DFT results

c-Ge (Fd-3m) containing 1.4×10²¹ O atoms per cm³ on lattice sites (3.12 at.%), periodic array of neutral dopants, at the undoped r2SCAN lattice, site symmetry mm2, no spin-orbit coupling, conduction band edge taken at L / DFT (r2SCAN) (remark: not checked against measurements; the host is distorted throughout the cell; another form is close in energy, and other methods may prefer it; its carriers are neither clearly free nor bound; the valence band edge is ill-defined) / shift on doping of the fourth-lowest level into which the valence band edge splits 0.504 eV / spectral weight of the fourth-lowest level into which the valence band edge splits 8 % / shift on doping of the fifth-lowest level into which the valence band edge splits 0.653 eV / spectral weight of the fifth-lowest level into which the valence band edge splits 20 %
Ge_N-doped cubic BN (F-43m) at 3.12% N-site occupancy (2.7×10^21 cm^-3), periodically repeated neutral impurity with 3m point symmetry, at the pure host's r2SCAN lattice constants, SOC not included / HSE06 on r2SCAN geometries (remark: not checked against measurements; another form is close in energy, and other methods may prefer it) / shift on doping of the fourth-lowest level into which the valence band edge splits (majority spin) 1.843 eV / spectral weight of the fourth-lowest level into which the valence band edge splits (majority spin) 14 %